Calculated properties

Compound, Symmetry, Case, Method, Remark, Energy of substitution [eV]
chalcopyrite CuBSe2, -, "Ru-for-Cu substitution, 1 in 8", HSE06, doubtful: it includes the strain energy of another functional's geometry, 2.49
Al5InAs6, No. 5, "Mg-for-In substitution, 1 in 4", r2SCAN+SOC, doubtful: it includes the strain energy of another functional's geometry, 0.29
Mo2Nb2S7Se, No. 156, "Cl-for-S substitution (site 1 of 7), 1 in 21", BEEF-vdW, doubtful: it includes the strain energy of another functional's geometry, -0.70
Zn3Cd2Be2S7, No. 8, "In-for-Cd substitution (site 2 of 2), 1 in 6", optB88-vdW, doubtful: it includes the strain energy of another functional's geometry, 1.24
L12 TiPt3, Pm-3m, "Au substituting for Ti, 1 in 8", PET-OMat-S (machine-learned potential), -, 2.67
Bi2Sc2La2P, No. 139, "Sb-for-Bi substitution, 1 in 10", r2SCAN, -, -0.43
PtSeTe, No. 12, "Br-for-Te substitution, 1 in 12", PET-OMat-S (machine-learned potential), -, 0.16
Zn4PdPt3Ca2, No. 21, "Ag-for-Zn substitution (site 2 of 3), 1 in 12", PBEsol, doubtful: it relaxed to a cell whose proportions differ from the given one's by over 8%, 0.84
Mo4S2Se5Te, No. 6, "Nb-for-Mo substitution (next to 2 S, 3 Se and 1 Te), 1 in 16", GAM, doubtful: it includes the strain energy of another functional's geometry, -0.28
Al4IrCaSi2, No. 123, "Ni-for-Si substitution, 1 in 8", PBEsol, -, -0.58
VInSe2, No. 187, "Zn-for-In substitution, 1 in 9", r2SCAN, -, 0.73
Ga2Se2Te, No. 109, "Al-for-Ga substitution, 1 in 12", HSE06, doubtful: it includes the strain energy of another functional's geometry, -0.61
Sn2Pt9Sb, No. 123, "Fe-for-Pt substitution (site 2 of 4), 1 in 18", r2SCAN, doubtful, 0.57
hexagonal InNi3, -, "Co-for-Ni substitution, 1 in 18", r2SCAN, doubtful, 0.37
CuPd4Sr2Si3, No. 115, "Sb-for-Si substitution (4-fold site), 1 in 12", MS0, doubtful: it includes the strain energy of another functional's geometry, -0.75
K2PbSn2Se4, C2/m, "Sb substituting for Sn, 1 in 12", r2SCAN, doubtful, 1.16
TiCu2Al4, R3m, "Zr substituting for Ti, 1 in 4", r2SCAN, -, 0.43
Ag, -, "Zr on a lattice site, 1 in 27", r2SCAN, doubtful, 0.62
CoNi7, P-6m2, "Cu substituting for Ni (site 1 of 3), 1 in 21", PET-OMat-S (machine-learned potential), -, 0.12
ordered BeSe0.5Te0.5, No. 122, "I-for-Se substitution, 1 in 16", SevenNet-l3i5 (machine-learned potential), -, 0.80
SnFeLaCaO6, No. 7, "Cl-for-O substitution (site 6 of 6), 1 in 24", PBEsol, not the ground state, 2.46
ordered In0.25Al0.75P, No. 160, "Tl-for-In substitution, 1 in 4", HSE06, doubtful: it includes the strain energy of another functional's geometry, 1.09
Ni3PtSi4, No. 11, "Sb-for-Si substitution (next to 6 Ni and 2 Si), 1 in 16", HSE06, -, 1.23
Hf2SnGeO8, Cmm2, "Ti substituting for Sn, 1 in 4", r2SCAN+SOC, -, -4.44
Sr4SbTe3, No. 221, "Bi-for-Sb substitution, 1 in 4", r2SCAN, -, 0.26
KHBr2, No. 140, "Cl-for-Br substitution, 1 in 16", PET-OMat-S (machine-learned potential), -, -0.55
BaSi2, No. 212, "Sr-for-Ba substitution, 1 in 8", r2SCAN, -, 0.06
BiAgLa2, No. 123, "Cd-for-Ag substitution, 1 in 8", HSE06, doubtful: it includes the strain energy of another functional's geometry, -0.16
Ni2Ti3Zr2, No. 12, "Au-for-Ni substitution, 1 in 8", AM05, doubtful: it includes the strain energy of another functional's geometry, 0.08
AgTi2, No. 139, "Na-for-Ti substitution, 1 in 18", PBEsol, -, 2.30
Al5NbTi2, No. 139, "In-for-Al substitution (next to 8 Al and 4 Nb), 1 in 25", PET-OMat-S (machine-learned potential), -, 0.97
ScNbAs, P4/nmm, "Ti substituting for Sc, 1 in 8", PET-OMAD-S (machine-learned potential), -, 0.66